{"formula": "C14 HfAl2", "xc": "r²SCAN", "total magnetic moment per atom [Bohr magnetons per atom]": 0.00}
{"formula": "BaHgO2", "sg": "R-3m", "xc": "r²SCAN", "E_form [eV/atom]": -1.78}